First-principles data

| Crystal | Space group | Case | Method | Remark | Density of states within about 0.4 eV of the Fermi level [states/eV per atom] |
|---|---|---|---|---|---|
| CdSn3O4 | - | 2D slab | PBE | doubtful: a label or description may not fit the structure that was computed | 0.003 |
| columbium | Im-3m, no. 229 | V(Nb)^{×} center, 32-atom supercell | PBEsol | doubtful | 1.230 |